Simulation summary

With rVV10, we obtain for C<sub>2</sub>N<sub>2</sub>Se in Cmce, orthorhombic (external pressure of 4 GPa) (remark: without LO-TO splitting) an ω<sub>max</sub>(Γ) of 2205 cm^-1.